Computed values

Compound; Space group; System; Method; Remark; ΔE_f [eV atom⁻¹]
GeSiCSn; R3m, #160; -; DFT-LDA; -; 0.2
SbNbF₈; C2/m, #12; -; r²SCAN; doubtful: it includes the strain energy of another functional's geometry; -2.8
AuGaAlP₃; P3m1, #156; -; r²SCAN+D3(BJ); doubtful: it includes the strain energy of another functional's geometry; -0.3
HfTiN₂; P4/mmm, #123; -; PET-OMat-S (machine-learned potential); -; -1.8
ZrTiMn4; P-3m1; -; GGA-PBE; -; -0.2
Ge₂SSe; -; two-dimensional crystal; GGA-PBE; -; -0.2
TiNiGeSi; Pm, #6; -; optB88-vdW; doubtful: it includes the strain energy of another functional's geometry; -0.3
Hf3NbO8; P-4m2; -; DFT-LDA; doubtful: it includes the strain energy of another functional's geometry; -3.6
MnTi₂SnO₆; R3, #146; -; GGA-PBEsol; -; -2.3
Hg2SSe; P3m1; -; TPSS; -; -0.1
BaSi6; Cmcm; -; r²SCAN+D3(BJ); doubtful: it includes the strain energy of another functional's geometry; -0.1
PbCdSnTe₄; R3m, #160; -; rev-vdW-DF2; -; -0.2
Ga₇P₂As₅; R3m, #160; -; r²SCAN; -; -0.5
Ge₂HfZrO₆; P4/mmm, #123; -; GGA-PBE; -; -2.1
InGa₂AlO₆; Cm, #8; -; GGA-PBE; doubtful: it includes the strain energy of another functional's geometry; -2.0
Sn₂CGe; R3m, #160; -; GGA-PBE; doubtful: it includes the strain energy of another functional's geometry; 0.7